With ωB97M-V/C-PCM//B3LYP-D4, we obtain for the reaction of the HF₂⁻ anion with SiF₃–OSiF₃ (model compound for SiO₂) that cleaves the Si–O linkage in water (3 added explicit waters, c(etchant) = 1 mol/L, along the associative path) (remark: this method missed its lab check; rough, as its top isn't a saddle; a lower path may exist) a Gibbs energy barrier at 25 °C (largest rise from the reactants or any minimum reached first) of 59.3 kJ/mol and a log10 of the Eyring rate per bond in s⁻¹ (25 °C, 1 mol/L of etchant) of 2.4. With PBE0-D3(BJ)/SMD//B3LYP-D4, we obtain for the aqueous oxidation of the Si-Si bond of Si(SiH3)(PH2)(OH)-SiH3 (a cluster model of silicon with phosphorus) by H2O2 (with 3 extra water molecules treated explicitly, 1 mol L⁻¹ etchant, oxidation via a multistep mechanism) (remark: this method missed its lab check) a Gibbs energy barrier at 25 °C (largest rise from the reactants or any minimum reached first) of 110.5 kJ/mol and a log10 of the Eyring rate per bond in s⁻¹ (25 °C, 1 mol/L of etchant) of -6.6. Calculations on Si–N bond rupture upon H₃PO₄ attack on the silicon nitride model compound Si(NH₂)(OH)₂-N(SiH₃)₂ in aqueous media (3 added explicit waters, c(etchant) = 1 mol/L, along the associative path) with PBE0-D3(BJ)/SMD//B3LYP-D4 (remark: this method missed its lab check; probably overstates the barrier, as another protonated group would leave first; ωB97M-V's Si-N barriers are far below those from measured etch rates) yield a Gibbs energy barrier at 25 °C (largest rise from the reactants or any minimum reached first) of 39.4 kJ/mol and a log10 of the Eyring rate per bond in s⁻¹ (25 °C, 1 mol/L of etchant) of 5.9. Calculations on the Si–N scission of a water-solvated silicon nitride cluster (Si(NH₂)F₂-NH₂) by HF in combination with the H₃O⁺ cation (associative mechanism, not the lowest pathway located, 3 additional explicit waters, preformed etchant complex at 1 mol/L) with DLPNO-CCSD(T)/CBS//B3LYP-D4 plus ωB97M-V/SMD solvation (remark: this method missed its lab check; rough, as a constrained structure stands in for a saddle; ωB97M-V's Si-N barriers are far below those from measured etch rates) yield a Gibbs energy barrier at 25 °C (largest rise from the reactants or any minimum reached first) of 78.3 kJ/mol. With DLPNO-CCSD(T)/CBS//B3LYP-D4 plus ωB97M-V/SMD solvation, we obtain for the aqueous cleavage of the Si-N bond of SiH2(NH2)-NHSiH3 (a cluster model of hydrogen-rich nitride or polysilazane) by F⁻ (plus 3 explicit H2O, etchant conc. 1 M, proceeding associatively on a path other than the lowest found) (remark: this method missed its lab check; rough, as a constrained structure stands in for a saddle; ωB97M-V's Si-N barriers are far below those from measured etch rates) a Gibbs energy barrier at 25 °C (largest rise from the reactants or any minimum reached first) of 73.8 kJ/mol. With LC-ωPBE-D3(BJ)/SMD//B3LYP-D4, we obtain for the oxidative attack of H₂SO₅ on the Si–Si bond of Si(SiH₃)₂(OH)–SiH₃ (a cluster representing silicon) in water (3 further explicit waters, etchant at 1 mol/L, its parts already together, an alternative to the lowest path found, one-step oxidation) (remark: this method missed its lab check) a Gibbs energy barrier at 25 °C (largest rise from the reactants or any minimum reached first) of 136.0 kJ/mol. With LC-ωPBE-D3(BJ)/SMD//B3LYP-D4, we obtain for the reaction TaO(OH)₂-OTaO(OH)₂ + HO₂⁻ (aq, Ta-O cleavage, anion O-O bond kept, Ta₂O₅ cluster model) (3 extra explicit H2O, [etchant] = 1 M, incoming ligand coordinates to the metal first) (remark: this method missed its lab check; rough, as its top isn't a saddle; the metal has fewer neighbors than in many solids, so may react far more easily than its film; the metal may hold too few waters; ωB97M-V's barriers on metals are below measured ones; forms with a further bridge, which can be much lower, were left out) a Gibbs energy barrier at 25 °C (largest rise from the reactants or any minimum reached first, even off the path) of 63.1 kJ/mol and a log10 of the Eyring rate per bond in s⁻¹ (25 °C, 1 mol/L of etchant) of 1.7. Calculations on Si–N bond cleavage by aqueous OH⁻ in the silicon nitride cluster model Si(NH₂)₂F-NHSiH₃ (4 added explicit waters, c(etchant) = 1 mol/L, along the associative path) with ωB97M-V/SMD//B3LYP-D4 (remark: this method missed its lab check; ωB97M-V's Si-N barriers are far below those from measured etch rates) yield a Gibbs energy barrier at 25 °C (largest rise from the reactants or any minimum reached first) of 52.6 kJ/mol, a log10 of the Eyring rate per bond in s⁻¹ (25 °C, 1 mol/L of etchant) of 3.6 and a log10 of the second-order Eyring rate constant per bond in L mol⁻¹ s⁻¹ (25 °C, dilute limit) of 3.6. Calculations on the aqueous oxidation of the Ge-Ge bond of GeH(SiH3)2-GeH3 (a cluster model of SiGe) by HO2⁻ (3 further explicit waters, etchant at 1 mol/L, multistep oxidation) with PBE0-D3(BJ)/SMD//B3LYP-D4 (remark: this method missed its lab check; ωB97M-V's barriers for Ge and SiGe are far above those from measured etch rates) yield a Gibbs energy barrier at 25 °C (largest rise from the reactants or any minimum reached first) of 113.3 kJ/mol and a log10 of the Eyring rate per bond in s⁻¹ (25 °C, 1 mol/L of etchant) of -7.1. Calculations on H₃PO₄-facilitated splitting of the Si(OH)₃-OB(OH)₂ cluster (borosilicate glass model) at its Si-O linkage by a water molecule in aqueous medium (plus 3 explicit H2O, etchant conc. 1 M, proceeding associatively on a path other than the lowest found) with ωB97M-V/C-PCM//B3LYP-D4 (remark: this method missed its lab check) yield a Gibbs energy barrier at 25 °C (largest rise from the reactants or any minimum reached first) of 85.0 kJ/mol. With r2SCAN-D4/SMD//B3LYP-D4, we obtain for acid hydrolysis of the Si–O bond in the SiO₂ cluster model Si(OH)₂F-OSi(OH)₃ by aqueous H₃O⁺ (plus 3 explicit H2O, etchant conc. 1 M, proceeding associatively on a path other than the lowest found) (remark: this method missed its lab check; probably too high, as the hydronium must stay beside the bond) a Gibbs energy barrier at 25 °C (largest rise from the reactants or any minimum reached first) of 73.9 kJ/mol. Calculations on the wet-etch step in which aqueous HF₂⁻ breaks the Ge-H bond of SiGe (modeled as the cluster Ge(SiH₃)₂(OH)-H) (with 3 extra water molecules treated explicitly, 1 mol L⁻¹ etchant, direct pathway involving no adduct) with PBE0-D3(BJ)/SMD//B3LYP-D4 (remark: this method missed its lab check; ωB97M-V's barriers for Ge and SiGe are far above those from measured etch rates) yield a Gibbs energy barrier at 25 °C (largest rise from the reactants or any minimum reached first) of 108.1 kJ/mol and a log10 of the Eyring rate per bond in s⁻¹ (25 °C, 1 mol/L of etchant) of -6.1.